## gas-phase dissociative electron attachment e⁻ + PMe2(NEtMe) → PMe2⁻ + NEtMe
CCSD(T)//ωB97X-D3(BJ) results
remark: not checked against measurements
0 K thermochemical threshold energy: 2.36 eV

## gas-phase dissociative electron attachment e⁻ + ZrCp(OH)2 → Zr(OH)2 + Cp⁻
CCSD(T)//ωB97X-D3(BJ) results
remark: not checked against measurements; a ground state's spin is unsure
0 K thermochemical threshold energy: 2.91 eV

## gas-phase ion-pair formation e⁻ + Bi(NMe2)3 → Bi(NMe2)2⁻ + NMe2⁺ (rearranged) + e⁻
ωB97M-V//ωB97X-D3(BJ) results
remark: not checked against measurements
0 K thermochemical threshold energy: 6.33 eV

## the gas-phase dissociative electron attachment e⁻ + V(NtBu)H3 → VH3 + NtBu⁻
CCSD(T)//ωB97X-D3(BJ) results
remark: not checked against measurements; some of this molecule's thresholds have a large triples correction
0 K thermochemical threshold energy: 4.65 eV